Calculated properties

Mg3(AsO4)2·8H2O [C2/m]; r²SCAN+rVV10 shifted to the HSE06 gap; long-wavelength refractive index 1.59; optical dielectric constant 2.53; n at 589 nm 1.60; birefringence in the long-wavelength limit 0.030; birefringence value (Δn) at λ = 589 nm 0.030; νd 70 [expt.: refractive index 1.571 (hoernesite, monoclinic, at 589 nm)]
KNa2PSe4 [P-421c]; r²SCAN+rVV10; shortest P–Se distance 2.22 angstrom; shortest Na–Se distance 2.90 angstrom; shortest K–Se distance 3.34 angstrom